{"compound": "an extra Hf atom in amorphous Ru72B28", "system": "relaxed from the largest voids, mean over sites", "method": "r²SCAN", "remark": "not checked against measurements; a learned potential made the glass", "solution energy (against bulk Hf) [eV]": -0.73, "solution energy at the easiest hop's saddle (against bulk Hf) [eV]": 1.16}
{"compound": "a single Ir adatom on Pt(111) under 3% of biaxial tension", "method": "GGA-PBEsol", "remark": "functionals disagree on its spin", "distance to the nearest Pt atom (at its lowest site) [Å]": 2.39, "height above the clean surface's outermost atom (at its lowest site) [Å]": 1.43, "Bader charge (at its lowest site) [e]": 0.10, "magnitude of its Hirshfeld spin moment (at its lowest site) [μB]": 0.00, "energy in the hcp hollow less that in the fcc hollow [eV]": 0.261}
{"compound": "amorphous 2:3:1 indium-gallium-zinc oxide", "system": "Zn atom (with a share of the trapped electrons; neighbours O at 1.95, 1.96 and 2.34 Å; nearest metal In at 2.53 Å; 0.93 Å from the defect) at an O vacancy with one H 2.9 Å away (charge -1; as H on metal; the missing O was bonded to 2 In and 2 Ga; the metals nearest to the vacant site are Zn at 0.9 Å, In at 2.2 Å, In at 2.4 Å, Ga at 2.6 Å and Zn at 3.4 Å)", "method": "LAK ΔSCF on r2SCAN geometries", "remark": "not checked against measurements; a learned potential made the glass; metals trap two of the electrons, and in HSE06 such forms are almost never as stable as charge +1; without the cell's charged background, about 0.2 eV higher per unit of positive charge", "core-level Zn 2p binding-energy shift (relative to its element's mean in the defect-free film) [eV]": 0.27}
{"compound": "short-circuited Mo(110)/Pca2_1-Hf0.5Zr0.5O2(001)/Mo(110) heterostructure", "system": "8 cation planes thick, ordered alloy, bcc Mo strained to fit the film, abrupt single-domain model, polarization counted from cubic fluorite, with Sr in place of all the outermost cations and 1 O removed for each outermost cation at its top interface, polarized away from the top interface, planes counted from the interface that the polarization points away from", "method": "r2SCAN+rVV10", "remark": "not checked against measurements", "density of states at the Fermi level in cation plane 1 [per eV per cation]": 0.038, "density of states at the Fermi level in cation plane 2 [per eV per cation]": 0.0017, "density of states at the Fermi level in cation plane 3 [per eV per cation]": 0.00011, "density of states at the Fermi level in cation plane 4 [per eV per cation]": 1.2e-05, "density of states at the Fermi level in cation plane 5 [per eV per cation]": 5e-05, "density of states at the Fermi level in cation plane 6 [per eV per cation]": 0.00067}
{"compound": "the aqueous conversion of [La(NO3)(OH)(H2O)6]⁺ (square antiprismatic, singlet, ligand bound by 1 O) to [La(NO3)(OH)(H2O)5]⁺ (dodecahedral, singlet, ligand bound by 2 O)", "system": "balanced by liquid water; ligand, in any protonation state: nitrate", "method": "ωB97M-V/SMD//B3LYP-D4 with 12 explicit outer waters and a learned potential's vibrations", "remark": "not checked against measurements; unsure by about 10 kJ/mol", "standard Gibbs energy change at 25 °C [kJ/mol]": 18.0}
{"compound": "V_O near the a-SiO2/β-Ga2O3(-201) interface", "system": "1.2 Å into the β-Ga2O3 from interface 2, at a site bonded to 3 Ga + 1 Si, Fermi level at the VBM of β-Ga2O3, against O2 molecules", "method": "HISS", "remark": "one site in one model; not converged with the cell's size; not checked against measurements", "formation energy (charge +2) [eV]": -1.80}
{"compound": "gaseous HfCp2(OH)2", "system": "name: bis(cyclopentadienyl)dihydroxohafnium", "method": "G0W0@ωB97X-D3(BJ)//ωB97X-D3(BJ)", "remark": "not checked against measurements", "binding energy of occupied level 7 (counted from the highest, with levels of like energy grouped) [eV]": 13.2, "binding energy of occupied level 8 (counted from the highest, with levels of like energy grouped) [eV]": 13.8, "binding energy of occupied level 9 (counted from the highest, with levels of like energy grouped) [eV]": 15.2, "binding energy of occupied level 10 (counted from the highest, with levels of like energy grouped) [eV]": 15.3, "binding energy of occupied level 11 (counted from the highest, with levels of like energy grouped) [eV]": 17.6, "binding energy of occupied level 12 (counted from the highest, with levels of like energy grouped) [eV]": 18.1}
{"compound": "Ti2CN", "space_group": "I41/amd", "system": "O migration by the interstitial mechanism, at rest O takes a site of N and pushes that atom out, in the fastest direction, along [001], under 1 bar each of H2O and H2, as if the solution stayed dilute and no compound formed", "method": "r2SCAN+rVV10 + harmonic transition-state theory on rescaled r2SCAN geometries and vibrations", "remark": "not checked against measurements; the lowest interstitial has a host atom off its site, which may take a high barrier to reach; in the undisturbed crystal it would dissolve less, bind to vacancies much more strongly and perhaps move faster; reaching this path from the most stable site may cost more", "log10 of the permeability in atoms/(m s) (100 °C)": -44.1, "log10 of the permeability in atoms/(m s) (400 °C)": -15.6, "log10 of the permeability in atoms/(m s) (800 °C)": -2.2}
{"compound": "a-InGaO (In:Ga = 1:2)", "system": "O atom (bonded to 1 In and 2 Ga at 1.85 to 2.13 Å), no defects, quench #6", "method": "LAK on r2SCAN geometries", "remark": "such values missed their lab check; a learned potential made the glass", "quadrupole coupling C_Q of ¹⁷O [MHz]": 4.53}
{"compound": "α-cristobalite SiO2(101) with 4.9 single silanols per nm²", "system": "C atom (in C12H16HfN; bonded to H, 2 C and Hf; one of 8 alike) of the adsorbed product of the step O-Hf(MeCp)2(OMe)* + NH3 → O-Hf(MeCp)2(NH2)* + MeOH (earlier: Hf(MeCp)2Me(OMe) binds at O-H and loses Me as CH4), coverage 0.61 per nm²", "method": "PBEsol ΔSCF on r2SCAN+rVV10 geometries", "remark": "not checked against measurements; the product may have lower forms", "core-level C 1s binding-energy shift (relative to C bonded to H, 2 C and Hf in gaseous Hf(MeCp)2Me(OMe), a mean over 4 such atoms) [eV]": 0.34}
{"compound": "cubic ScAl", "space_group": "Pm-3m", "system": "isolated 0.84 nm thick (100) slab, 5 atomic layers, Al-terminated on both sides, T = 300 K, transport along [011]", "method": "r²SCAN", "remark": "not checked against measurements", "ballistic conductance per width (Fermi level shifted by -0.2 eV) [G₀/nm]": 6.02, "ballistic conductance per width (Fermi level shifted by -0.1 eV) [G₀/nm]": 5.90, "ballistic conductance per width (Fermi level shifted by +0.1 eV) [G₀/nm]": 4.85, "ballistic conductance per width (Fermi level shifted by +0.2 eV) [G₀/nm]": 4.06}
{"compound": "amorphous In-Ga oxide (In:Ga = 2:1)", "system": "In atom (bonded to 5 O at 2.05 to 2.34 Å), defect-free, quenched sample 3", "method": "r2SCAN with semicore states", "remark": "such values missed their lab check, which had only other elements; a learned potential made the glass", "quadrupole coupling C_Q of ¹¹⁵In [MHz]": -287}
{"compound": "amorphous In-Ga-Zn oxide (In:Ga:Zn = 2:1:2)", "system": "O atom (bonded to 3 In; 3.30 Å from the defect) at interstitial H (charge -1; as H on metal; nearest metals Ga at 1.6 Å, Ga at 1.9 Å, Zn at 3.1 Å, In at 3.1 Å and Ga at 3.4 Å)", "method": "r²SCAN", "remark": "such values missed their lab check; a learned potential made the glass; usually not the lowest form at this charge; includes a lasting rearrangement of the glass", "quadrupole coupling C_Q of ¹⁷O [MHz]": 3.86, "field-gradient asymmetry η": 0.25}
{"compound": "a Ga dangling bond (backed by three N) near the interface of Al2SiO5 on GaN(0001)", "system": "0.9 Å into the GaN from interface 1, the Ga face, (0001), of GaN against Al2SiO5, total charge 0, reaction: among the atoms of Ga• + H2, a step that breaks H-H and forms Ga-H", "method": "RPBE", "remark": "one path at one site in one model; the end was held apart, and is no minimum; not checked against measurements", "reaction energy (final less initial state) [eV]": 0.49}
{"compound": "additional Au atom in F-doped silica glass (SiOF) with 7% F", "system": "total charge +1, EF halfway between the band edges, sample mean over cells with the metal at each cell's lowest-energy site", "method": "HSE06 on r2SCAN geometries", "remark": "not checked against measurements; the glass is a bond-switching model", "solution energy (against a free Au atom) [eV]": -0.14}
{"compound": "wurtzite GaN", "system": "Si–vacancy complex (Si_{Ga}–V_{Ga}), C1 geometry, q = -2", "method": "RPBE at r2SCAN's lattice", "remark": "the defect has a further local mode, which wasn't calculated", "bond length Si-N (the shortest at the defect) [Å]": 1.694}
{"compound": "dissociation of adsorbed Al(CH3)2ClF into adsorbed Al(CH3)2Cl and F on the Al/Ru-terminated RuAl(110) surface", "method": "harmonic transition-state theory on RPBE//rev-vdW-DF2", "remark": "an adsorbate has partly split; only an estimate, as no saddle converged", "log10 of the forward rate constant in s⁻¹ (200 °C)": 7.1, "log10 of the forward rate constant in s⁻¹ (300 °C)": 8.3, "log10 of the forward rate constant in s⁻¹ (400 °C)": 9.1}
{"compound": "amorphous In-Ga-Zn oxide (In:Ga:Zn = 1:2:1)", "system": "O atom (neighbours Ga at 2.00 Å (which has 6 O), Zn at 2.02 Å (4 O), In at 2.19 Å (6 O), In at 2.19 Å (5 O)), defect-free, quenched sample 8, 1 eV broadening, energy scale calibrated to ZnO's measured peak", "method": "LAK with a full core hole on r2SCAN geometries", "remark": "such values missed their lab check; a learned potential made the glass", "onset of the O K-edge absorption (where the cross-section reaches 0.25 Mb) [eV]": 532.11, "centroid of the O K-edge absorption (over 528 to 548 eV) [eV]": 538.34, "peak energy of the O K-edge absorption (1st of 3 peaks) [eV]": 534.5, "peak energy of the O K-edge absorption (2nd of 3 peaks) [eV]": 538.1, "peak energy of the O K-edge absorption (3rd of 3 peaks) [eV]": 540.0}
{"compound": "amorphous In-Zn oxide (In:Zn = 5:1)", "system": "O atom (bonded to 2 In and 2 Zn; 3.16 Å from the defect) at an O vacancy with one H 3.7 Å away (charge -1; as H on metal; the missing O was bonded to 3 In; the metals nearest to the vacant site are In at 1.9 Å, In at 2.0 Å, In at 2.4 Å, In at 2.7 Å and Zn at 4.0 Å)", "method": "HSE06 on r2SCAN geometries", "remark": "such values missed their lab check; a learned potential made the glass; the structure isn't a minimum in HSE06; it may ionize in a larger cell; metals trap two of the electrons, and in HSE06 such forms are almost never as stable as charge +1", "quadrupole coupling C_Q of ¹⁷O [MHz]": -2.50}
{"compound": "C at the Σ19 symmetric tilt grain boundary of bcc W with boundary plane (116) and tilt axis [1-10]", "system": "interstitial site of lowest energy, 1 impurity atom per 0.62 nm²", "method": "r²SCAN", "remark": "this method missed its lab check", "segregation energy from an interstitial site in bulk W (negative if bound) [eV]": -2.85}
{"compound": "m-HfO2", "system": "interstitial Ag atom (Ag_{i}), charge 0, spin 1/2, about C1 symmetry, nucleus: O with 3 Hf at 2.15 to 2.16 Å and 1 Ag at 2.18 Å, 2.18 Å from the atom with the most spin", "method": "PBEsol on HSE06 geometries", "remark": "this charge is never the stable one", "isotropic ¹⁷O hyperfine coupling a [MHz]": -23.6, "axial ¹⁷O hyperfine coupling b (A∥ = a + 2b) [MHz]": -12.6, "net spin on the atom (in its Voronoi cell) [electrons]": 0.080}
{"compound": "hexagonal La2O3", "system": "Cr substituting for La (Cr_{La}), charge -1, spin 2, about C1 symmetry, nucleus: La with 7 O at 2.34 to 2.77 Å, 4.03 Å from the atom with the most spin", "method": "PBEsol on HSE06 geometries", "remark": "hardly checked against measurements for such a metal; the isotropic part lacks core polarization", "isotropic ¹³⁹La hyperfine coupling a [MHz]": 2.18, "axial ¹³⁹La hyperfine coupling b (A∥ = a + 2b) [MHz]": 0.34}
{"compound": "4H-SiC", "system": "Pd substituting for Si (Pd_{Si}), 4H polytype, charge -1, spin 3/2, on the hexagonal site of Si, about C3v symmetry, nucleus: C with 4 Si at 1.87 to 1.89 Å, 4.77 Å from the atom with the most spin, mean of 6 alike", "method": "r2SCAN on HSE06 geometries", "remark": "in a test radical the isotropic part was over 25% off the all-electron value", "isotropic ¹³C hyperfine coupling a [MHz]": 6.08, "axial ¹³C hyperfine coupling b (A∥ = a + 2b) [MHz]": 1.21}
{"compound": "monoclinic Ga2O3", "system": "Ca–vacancy complex (Ca_{Ga}–V_{O}), mean bond lengths 1.91 Å to the 3 Ga neighbours of the O site and 2.00 Å to the 6 O neighbours of the Ga site, net magnetization 0 μB at charge +1 and 1 μB at charge 0", "method": "r²SCAN", "remark": "one charge is never the lowest (negative U); one vibration describes it poorly; the host also self-traps holes; such barriers missed their lab check, and real ones can be far lower", "classical capture barrier from the configuration-coordinate curves (hole capture at charge 0) [eV]": 0.13}